Task: estimate the harmonic transition-state theory on r²SCAN+rVV10//rev-vdW-DF2 result for the reaction Rh(Cp)* → Rh* + (Cp)* on Si-terminated MnP-type RhSi(011) (axes b < a < c) (remark: the same calculation in rev-vdW-DF2 missed its lab check on barriers; DFT didn't follow the whole path).
Answer: log10 of the forward rate constant in s⁻¹ at 200 °C -8.2, log10 of the forward rate constant in s⁻¹ at 300 °C -4.7, log10 of the forward rate constant in s⁻¹ at 400 °C -2.2 and log₁₀(k_−1/s⁻¹), reverse step, per site with θ = 1 for each reacting adsorbate, T = 300 °C 8.0

Q: What does harmonic transition-state theory on optB88-vdW//rev-vdW-DF2 give for the reaction HI* + F* → HF* + I* on Ru(0001) precovered with 11.8 O per nm² (1.02 nm² cell) (remark: the same calculation in rev-vdW-DF2 missed its lab check on clean surfaces' barriers; the barrier may be too low, as DFT didn't follow the whole path; DFT didn't follow the whole path)?
A: The log10(k$_f$/s⁻¹) at 200 °C, per site at unit coverages is 6.5, the log10(k$_f$/s⁻¹) at 300 °C, per site at unit coverages is 7.6, the log10(k$_f$/s⁻¹) at 400 °C, per site at unit coverages is 8.3 and the log₁₀(k_−1/s⁻¹), reverse step, per site with θ = 1 for each reacting adsorbate, T = 300 °C is -2.7.

Q: What does harmonic transition-state theory on rev-vdW-DF2 give for the elementary step MoO$_2$(CH$_3$)F* + * → MoO$_2$F* + CH$_3$* on Mo(110) (remark: this method missed its lab check on barriers)?
A: The log10 of the forward rate constant in s⁻¹ at 200 °C is 10.7, the log10 of the forward rate constant in s⁻¹ at 300 °C is 11.2, the log10 of the forward rate constant in s⁻¹ at 400 °C is 11.5 and the log₁₀(k_−1/s⁻¹), reverse step, per site with θ = 1 for each reacting adsorbate, T = 300 °C is 5.3.

Q: What does harmonic transition-state theory on RPBE//rev-vdW-DF2 give for the AlF(a) → Al(a) + F(a) dissociation step on the Rh(211) facet?
A: The log10 of the forward rate constant in s⁻¹ at 200 °C is -6.4, the log10 of the forward rate constant in s⁻¹ at 300 °C is -3.1, the log10 of the forward rate constant in s⁻¹ at 400 °C is -0.7, the log₁₀(k_−1/s⁻¹), reverse step, per site with θ = 1 for each reacting adsorbate, T = 300 °C is 9.2 and the log10 of the reactive sticking coefficient at 300 °C is 0.0.

Task: estimate the harmonic transition-state theory on optB88-vdW//rev-vdW-DF2 result for the reaction CH2CHCH2* → CH2CHCH* + H* on Co(0001) (remark: the same calculation in rev-vdW-DF2 missed its lab check on barriers).
Answer: log10 of the forward rate constant in s⁻¹ at 200 °C 8.4, log10 of the forward rate constant in s⁻¹ at 300 °C 9.2, log10 of the forward rate constant in s⁻¹ at 400 °C 9.8 and log₁₀(k_−1/s⁻¹), reverse step, per site with θ = 1 for each reacting adsorbate, T = 300 °C 8.9

Q: What does harmonic transition-state theory on optB88-vdW//rev-vdW-DF2 give for the reaction Ni(Cp)* + O* → Ni(cyclo[CCHCHCHCH])* + OH* on Ni(111) (remark: the same calculation in rev-vdW-DF2 missed its lab check on barriers)?
A: The log10(k$_f$/s⁻¹) at 200 °C, per site at unit coverages is -2.1, the log10(k$_f$/s⁻¹) at 300 °C, per site at unit coverages is 0.4, the log10(k$_f$/s⁻¹) at 400 °C, per site at unit coverages is 2.2 and the log₁₀(k_−1/s⁻¹), reverse step, per site with θ = 1 for each reacting adsorbate, T = 300 °C is 3.6.

Q: What does harmonic transition-state theory on RPBE//rev-vdW-DF2 give for the reaction NH2* → NH* + H* on Si-terminated NbSi2(10-12) (remark: the surface itself rearranges)?
A: The log10 of the forward rate constant in s⁻¹ at 200 °C is -0.7, the log10 of the forward rate constant in s⁻¹ at 300 °C is 1.7, the log10 of the forward rate constant in s⁻¹ at 400 °C is 3.4 and the log₁₀(k_−1/s⁻¹), reverse step, per site with θ = 1 for each reacting adsorbate, T = 300 °C is 0.4.

Q: What does harmonic transition-state theory on RPBE//rev-vdW-DF2 give for Mo(NH$_2$)F$_4$* → MoF$_4$* + NH$_2$* on the Mo/N-terminated β-Mo$_2$N(001) surface (remark: the program warned about an electronic state)?
A: The log10 of the forward rate constant in s⁻¹ at 200 °C is 2.1, the log10 of the forward rate constant in s⁻¹ at 300 °C is 4.1, the log10 of the forward rate constant in s⁻¹ at 400 °C is 5.4 and the log₁₀(k_−1/s⁻¹), reverse step, per site with θ = 1 for each reacting adsorbate, T = 300 °C is 6.5.

Task: estimate the harmonic transition-state theory on rev-vdW-DF2 result for the reaction AlH3F* → AlH2F* + H* on Al-terminated RuAl(100) (remark: this method missed its lab check on barriers).
Answer: log10 of the forward rate constant in s⁻¹ at 200 °C 3.8, log10 of the forward rate constant in s⁻¹ at 300 °C 5.6, log10 of the forward rate constant in s⁻¹ at 400 °C 6.8 and log₁₀(k_−1/s⁻¹), reverse step, per site with θ = 1 for each reacting adsorbate, T = 300 °C 10.0

Q: What does harmonic transition-state theory on r²SCAN+rVV10//rev-vdW-DF2 give for the dissociation of adsorbed CH$_2$CHCH into adsorbed CHCHCH and H on Cu(111) (remark: the same calculation in rev-vdW-DF2 missed its lab check on barriers)?
A: The log10 of the forward rate constant in s⁻¹ at 200 °C is 3.6, the log10 of the forward rate constant in s⁻¹ at 300 °C is 5.3, the log10 of the forward rate constant in s⁻¹ at 400 °C is 6.5 and the log₁₀(k_−1/s⁻¹), reverse step, per site with θ = 1 for each reacting adsorbate, T = 300 °C is 7.4.

Task: estimate the harmonic transition-state theory on optB88-vdW//rev-vdW-DF2 result for the dissociation of adsorbed CH$_2$C(O)CCO into adsorbed CHC(O)CCO and H on Ir(211) (remark: the same calculation in rev-vdW-DF2 missed its lab check on barriers).
Answer: log10 of the forward rate constant in s⁻¹ at 200 °C 7.8, log10 of the forward rate constant in s⁻¹ at 300 °C 8.9, log10 of the forward rate constant in s⁻¹ at 400 °C 9.6 and log₁₀(k_−1/s⁻¹), reverse step, per site with θ = 1 for each reacting adsorbate, T = 300 °C 6.9

Q: What does harmonic transition-state theory on r²SCAN+rVV10//rev-vdW-DF2 give for the reaction H$_2$* + Cl* → HCl* + H* on Co/Si-terminated CoSi(100) (remark: the same calculation in rev-vdW-DF2 missed its lab check on barriers; no saddle was found on the path; the slab's lower magnetic state isn't used)?
A: The log10(k$_f$/s⁻¹) at 200 °C, per site at unit coverages is 0.6, the log10(k$_f$/s⁻¹) at 300 °C, per site at unit coverages is 2.9, the log10(k$_f$/s⁻¹) at 400 °C, per site at unit coverages is 4.6 and the log₁₀(k_−1/s⁻¹), reverse step, per site with θ = 1 for each reacting adsorbate, T = 300 °C is 13.1.

Q: What does harmonic transition-state theory on rev-vdW-DF2 give for the elementary step SiHF* → SiH* + F* on Si-terminated MoSi$_2$(10$\bar{1}$1) (hexagonal phase) (remark: this method missed its lab check on barriers)?
A: The log10 of the forward rate constant in s⁻¹ at 200 °C is 8.7, the log10 of the forward rate constant in s⁻¹ at 300 °C is 9.4, the log10 of the forward rate constant in s⁻¹ at 400 °C is 9.8 and the log₁₀(k_−1/s⁻¹), reverse step, per site with θ = 1 for each reacting adsorbate, T = 300 °C is 7.9.

Task: estimate the harmonic transition-state theory on RPBE//rev-vdW-DF2 result for the reaction Ta(NH2)Cl4* → Ta(HCl)(NH)Cl3* on N-terminated ε-TaN(10-11) (remark: a bond is so stretched that an adsorbate may be little more than its pieces; the barrier may be far too high, as the path may not begin at the reactant's lowest pose).
Answer: log10 of the forward rate constant in s⁻¹ at 200 °C 0.6, log10 of the forward rate constant in s⁻¹ at 300 °C 2.9 and log10 of the forward rate constant in s⁻¹ at 400 °C 4.5

Q: What does harmonic transition-state theory on optB88-vdW//rev-vdW-DF2 give for CH$_3$F(a) → CH$_3$(a) + F(a) on TiN(100)-N/Ti (remark: the same calculation in rev-vdW-DF2 missed its lab check on barriers)?
A: The log10 of the forward rate constant in s⁻¹ at 200 °C is 7.5, the log10 of the forward rate constant in s⁻¹ at 300 °C is 8.5, the log10 of the forward rate constant in s⁻¹ at 400 °C is 9.2, the log₁₀(k_−1/s⁻¹), reverse step, per site with θ = 1 for each reacting adsorbate, T = 300 °C is -8.4 and the log10 of the reactive sticking coefficient at 300 °C is -2.8.

Task: estimate the harmonic transition-state theory on RPBE//rev-vdW-DF2 result for the reaction Ir(acac)(CO)* → Ir(acac)* + CO* on Si-terminated IrSi(011) (axes b < a < c) (acac: acetylacetonate) (remark: the barrier may be far too high, as the path may not begin at the reactant's lowest pose).
Answer: log10 of the forward rate constant in s⁻¹ at 200 °C 1.4, log10 of the forward rate constant in s⁻¹ at 300 °C 3.7, log10 of the forward rate constant in s⁻¹ at 400 °C 5.4 and log₁₀(k_−1/s⁻¹), reverse step, per site with θ = 1 for each reacting adsorbate, T = 300 °C 9.5

Task: estimate the harmonic transition-state theory on rev-vdW-DF2 result for surface-mediated loss of the CH$_3$CH(CH$_3$)NC(CH$_3$)NC(CH$_3$)CH$_3$ ligand, Ni(CH$_3$CH(CH$_3$)NC(CH$_3$)NC(CH$_3$)CH$_3$)* → Ni* + CH$_3$CH(CH$_3$)NC(CH$_3$)NC(CH$_3$)CH$_3$*, on Al/Ni-terminated NiAl(110) (remark: this method missed its lab check on barriers).
Answer: log10 of the forward rate constant in s⁻¹ at 200 °C 5.8, log10 of the forward rate constant in s⁻¹ at 300 °C 7.0, log10 of the forward rate constant in s⁻¹ at 400 °C 7.9 and log₁₀(k_−1/s⁻¹), reverse step, per site with θ = 1 for each reacting adsorbate, T = 300 °C 9.5

Q: What does harmonic transition-state theory on rev-vdW-DF2 give for the dissociation of AlH(N(CH$_3$)$_3$)* into Al(N(CH$_3$)$_3$)* and H* on Al/Ir-terminated IrAl(110) (remark: this method missed its lab check on barriers; a bond is so stretched that an adsorbate may be little more than its pieces)?
A: The log10 of the forward rate constant in s⁻¹ at 200 °C is 12.7, the log10 of the forward rate constant in s⁻¹ at 300 °C is 12.8 and the log10 of the forward rate constant in s⁻¹ at 400 °C is 12.9.

Task: estimate the harmonic transition-state theory on optB88-vdW//rev-vdW-DF2 result for the reaction HI* + O* → OH* + I* on Si-terminated Mo3Si(110) (remark: the same calculation in rev-vdW-DF2 missed its lab check on barriers).
Answer: log10(k$_f$/s⁻¹) at 200 °C, per site at unit coverages 12.8, log10(k$_f$/s⁻¹) at 300 °C, per site at unit coverages 12.7, log10(k$_f$/s⁻¹) at 400 °C, per site at unit coverages 12.7 and log₁₀(k_−1/s⁻¹), reverse step, per site with θ = 1 for each reacting adsorbate, T = 300 °C 4.2

Q: What does harmonic transition-state theory on r²SCAN+rVV10//rev-vdW-DF2 give for the elementary step cyclo[CCCHCHCH]* ⟶ CHCHCHCC* on the Si-terminated (111) facet of CoSi$_2$ (remark: the same calculation in rev-vdW-DF2 missed its lab check on barriers)?
A: The log10 of the forward rate constant in s⁻¹ at 200 °C is -3.4, the log10 of the forward rate constant in s⁻¹ at 300 °C is -0.5, the log10 of the forward rate constant in s⁻¹ at 400 °C is 1.6 and the lg(k$_{rev}$/s⁻¹) at 300 °C is 3.9.

Task: estimate the harmonic transition-state theory on optB88-vdW//rev-vdW-DF2 result for the dissociation of adsorbed Al(CH$_3$)$_2$F into adsorbed Al(CH$_3$)$_2$ and F on W(110) (remark: the same calculation in rev-vdW-DF2 missed its lab check on barriers; a bond is so stretched that an adsorbate may be little more than its pieces).
Answer: log10 of the forward rate constant in s⁻¹ at 200 °C 7.6, log10 of the forward rate constant in s⁻¹ at 300 °C 8.7 and log10 of the forward rate constant in s⁻¹ at 400 °C 9.5

Task: estimate the harmonic transition-state theory on r²SCAN+rVV10//rev-vdW-DF2 result for the reaction Ti(N(CH3)2)* + H* → Ti* + HN(CH3)2* on Al-terminated Al3Ti(110) (remark: the same calculation in rev-vdW-DF2 missed its lab check on barriers; the program warned about an electronic state; may include the slab's own magnetism; a lower minimum lies just before the saddle).
Answer: log10(k$_f$/s⁻¹) at 200 °C, per site at unit coverages -3.5, log10(k$_f$/s⁻¹) at 300 °C, per site at unit coverages -0.6 and log10(k$_f$/s⁻¹) at 400 °C, per site at unit coverages 1.4

Q: What does harmonic transition-state theory on rev-vdW-DF2 give for the formation of Ta(CH$_3$C(CH$_2$)CH$_3$)I4* and H* from Ta(CH$_3$CH(CH$_2$)CH$_3$)I4* on the Al-terminated (110) facet of Al$_3$Ta (remark: this method missed its lab check on barriers)?
A: The log10 of the forward rate constant in s⁻¹ at 200 °C is 2.1, the log10 of the forward rate constant in s⁻¹ at 300 °C is 4.1, the log10 of the forward rate constant in s⁻¹ at 400 °C is 5.5 and the log₁₀(k_−1/s⁻¹), reverse step, per site with θ = 1 for each reacting adsorbate, T = 300 °C is 9.7.

Q: What does harmonic transition-state theory on optB88-vdW//rev-vdW-DF2 give for the reaction Hf(NH)Cl4* → HfCl4* + NH* on Hf/N-terminated HfN(100) (remark: the same calculation in rev-vdW-DF2 missed its lab check on barriers; the program warned about an electronic state; the barrier may be too low, as DFT didn't follow the whole path)?
A: The log10 of the forward rate constant in s⁻¹ at 200 °C is -8.7, the log10 of the forward rate constant in s⁻¹ at 300 °C is -5.0, the log10 of the forward rate constant in s⁻¹ at 400 °C is -2.4 and the log₁₀(k_−1/s⁻¹), reverse step, per site with θ = 1 for each reacting adsorbate, T = 300 °C is 3.7.

Q: What does harmonic transition-state theory on optB88-vdW//rev-vdW-DF2 give for CH$_3$NCH* → CH$_3$* + HCN* on Si/Ti-terminated Ti$_5$Si$_3$(0001) (remark: the same calculation in rev-vdW-DF2 missed its lab check on barriers; the program warned about an electronic state)?
A: The log10 of the forward rate constant in s⁻¹ at 200 °C is 3.5, the log10 of the forward rate constant in s⁻¹ at 300 °C is 5.4 and the log10 of the forward rate constant in s⁻¹ at 400 °C is 6.7.

Task: estimate the harmonic transition-state theory on optB88-vdW//rev-vdW-DF2 result for the reaction TiH(N(CH3)2)2Cl* → Ti(N(CH3)2)2Cl* + H* on Al-terminated γ-TiAl(110) (remark: the same calculation in rev-vdW-DF2 missed its lab check on barriers).
Answer: log10 of the forward rate constant in s⁻¹ at 200 °C 10.1, log10 of the forward rate constant in s⁻¹ at 300 °C 10.6, log10 of the forward rate constant in s⁻¹ at 400 °C 11.0 and log₁₀(k_−1/s⁻¹), reverse step, per site with θ = 1 for each reacting adsorbate, T = 300 °C 9.7

Task: estimate the harmonic transition-state theory on r²SCAN+rVV10//rev-vdW-DF2 result for the reaction Al(CH3CH(CH2)CH3)(iPr-amd)* → Al(CH3CH(CH2)CH3)* + iPr-amd* on Al-terminated θ-CuAl2(001) (iPr-amd: N,N'-diisopropylacetamidinate) (remark: the same calculation in rev-vdW-DF2 missed its lab check on barriers; the saddle has no imaginary mode on a rigid slab; DFT didn't follow the whole path).
Answer: log10 of the forward rate constant in s⁻¹ at 200 °C 2.5, log10 of the forward rate constant in s⁻¹ at 300 °C 4.4, log10 of the forward rate constant in s⁻¹ at 400 °C 5.8 and log₁₀(k_−1/s⁻¹), reverse step, per site with θ = 1 for each reacting adsorbate, T = 300 °C 2.7

Task: estimate the harmonic transition-state theory on RPBE//rev-vdW-DF2 result for the reaction C2H2* → 2 CH* on Si-terminated C49-TiSi2(021) (axes a < c < b).
Answer: log10 of the forward rate constant in s⁻¹ at 200 °C 5.6, log10 of the forward rate constant in s⁻¹ at 300 °C 7.0, log10 of the forward rate constant in s⁻¹ at 400 °C 7.9, log₁₀(k_−1/s⁻¹), reverse step, per site with θ = 1 for each reacting adsorbate, T = 300 °C 0.0 and log10 of the reactive sticking coefficient at 300 °C 0.0